r2SCAN+rVV10 predicts that a reconstruction of the F-bearing fluorinated (-111) facet of m-ZrO2, after HF adsorption (6.0 molecules nm⁻²) (in-plane supercell area: 1.33 nm2) (remark: a rebuilt layer, which a real surface needn't reach) has a number of broken back bonds per cell of 31. LAK on r2SCAN geometries gives an O atom (neighbours Ga at 1.86 Å (which has 4 O), Zn at 1.87 Å (4 O), In at 2.16 Å (5 O); 3.18 Å from the defect) at an O vacancy (charge +1; the missing O was bonded to 1 In and 2 Zn; nearest metals In at 2.0 Å, Zn at 2.1 Å, Zn at 2.2 Å, In at 3.3 Å and Ga at 3.5 Å) in amorphous 3:1:2 indium-gallium-zinc oxide (remark: a learned potential made the glass; this form is never the stable one in HSE06) a s-projected atomic spin population (PAW sphere) of 0.005 electrons and a p-projected spin density integrated over the atomic PAW sphere of 0.075 electrons. HSE06 predicts that tin atom replacing molybdenum in a free-standing 2H-MoSe2 monolayer (remark: such values missed their lab check) has an E(1-/2-) - E_VBM of 1.87 eV, an E_CBM - E(1-/2-) of 0.11 eV and a (-1/-2) transition level referenced to vacuum of -3.85 eV. PBE0-D3(BJ)//ωB97X-D3(BJ) predicts that dissociative electron attachment to gas-phase TaHF4 yielding TaHF3⁻ + F (remark: not checked against measurements) has a minimum energy thermochemically required for the reaction at 0 K of 4.88 eV. ωB97M-V//ωB97X-D3(BJ) predicts that the gas-phase dissociation HNCO → HNC + O (parent molecule: isocyanic acid) (remark: not checked against measurements) has a D_0 of 5.75 eV. LAK on r2SCAN geometries gives an In atom (bonded to 4 O; to 5 O without the defect; 2.26 Å from the defect) at an O vacancy (charge 0; the missing O was bonded to 3 In; nearest metals In at 1.8 Å, In at 2.2 Å, In at 2.3 Å, In at 2.8 Å and Ga at 3.8 Å) in amorphous In-Ga oxide (In:Ga = 3:1) (remark: such values missed their lab check, which had only other elements; a learned potential made the glass) a ¹¹⁵In nuclear quadrupole coupling constant (C_Q) of 238 MHz. HSE06 + Boltzmann transport with a constant mean free path gives monoclinic Bi1 Pd1 (#14) (structure optimized with r2SCAN, axes chosen so that b > c > a) (remark: not checked against measurements) a transverse orbital magnetoresistance Δρ/ρ at Bλ = 100 T nm (averaged over three axes) of 3.5 %, a transverse orbital magnetoresistance Δρ/ρ at Bλ = 1000 T nm (averaged over three axes) of 62 %, an orbital LMR at B × MFP = 100 T nm (mean of three axes) of 2.0 % and an orbital LMR at B × MFP = 1000 T nm (mean of three axes) of 33 %. PBE0-D3(BJ) predicts that the gas-phase reaction Hf(NEtMe)4 + HF → HfF(NEtMe)3 + HNEtMe (remark: not checked against measurements) has a heat of reaction at 298 K (ΔH, negative if exothermic) of -121.1 kJ/mol and a ΔS(298 K, 1 bar) for the reaction of 31 J/(mol K). r2SCAN gives GaN (wurtzite), Sc content 25% of all cation sites, adjacent basal planes filled in turn by Sc (no external stress, supercell composition Ga36Sc12N48, one polar domain) (remark: not checked against measurements) a piezoelectric coefficient e33 of 0.75 C m⁻², a piezoelectric coefficient e31 of -0.31 C m⁻², a piezoelectric coefficient e15 of -0.39 C m⁻² and a piezoelectric stress constant e31,f of a clamped thin film of -0.56 C m⁻². r2SCAN on HSE06 geometries predicts that a pair made of the C vacancy and F substituting for C in 4H-SiC (#186) (4H polytype, charge 0, spin 1/2, on the quasi-cubic site of C and the quasi-cubic site of C, about C1 symmetry, nucleus: Si with 3 C at 1.88 to 1.96 Å and 1 Si at 2.43 Å, 2.96 Å from the atom with the most spin) (remark: the isotropic part lacks core polarization) has an isotropic part of the ²⁹Si hyperfine tensor of -63.3 MHz and a ²⁹Si anisotropic hyperfine parameter b (with A∥ = a + 2b) of -3.59 MHz. PBEsol on rescaled r2SCAN geometries gives carbon trapped by the titanium vacancy in tetragonal Al3 Ti1 (#139) (C coordinated by 4 Al and 1 Ti, vacancy formation energy included, C from CH4 releasing H2, removed Ti referenced to elemental Ti) (remark: not checked against measurements; a site further from the vacancy may bind it more) a heat of solution without zero-point correction of 4.78 eV and an E_sol incl. r2SCAN ZPE of 4.23 eV. DD-r2SCAN predicts that a substitutional Cd impurity in Si (global-minimum configuration found for each charge state) (remark: the spin is unsure) has a lowest principal value of the force dipole tensor at defect charge q = 0 (positive when it dilates the crystal) of 3.6 eV, an intermediate principal elastic dipole component, charge 0 (sign convention: positive = expansive) of 3.6 eV and a maximum eigenvalue of the elastic dipole tensor Pij for q = 0 (positive = expansive) of 11.7 eV. harmonic transition-state theory on RPBE//rev-vdW-DF2 predicts that loss of N(CH3)2 from surface-bound Al(CH2CHCH2)(N(CH3)2), giving Al(CH2CHCH2)* + N(CH3)2*, on Al/Co-terminated CoAl(110) has a log10 k_fwd (s⁻¹) at 200 °C of 4.5, a log10 k_fwd (s⁻¹) at 300 °C of 6.1, a log10 k_fwd (s⁻¹) at 400 °C of 7.2 and a log10 of the site-normalized backward rate constant in s⁻¹ at unit coverages, 300 °C of 9.7. PBE0-D3(BJ)//ωB97X-D3(BJ) gives the gas-phase dissociative electron attachment e⁻ + EtCOOH → CH3CHC(O)OH + H⁻ (parent molecule: propionic acid) (remark: not checked against measurements) a minimum energy thermochemically required for the reaction at 0 K of 3.17 eV. optB88-vdW//rev-vdW-DF2 gives OH* → H* + O* on Al-terminated RuAl(100) (remark: not checked against measurements) a ΔE of reaction with adsorbates at infinite separation of -0.07 eV. RPBE gives a single W adatom on the Ta_0.75Al_0.25 top layer of Ta(110) (remark: the same calculation in r2SCAN+rVV10 missed its lab check on metal adatoms; the added element's arrangement is assumed) an adatom binding energy relative to the free atom (negative = bound) of -6.054 eV.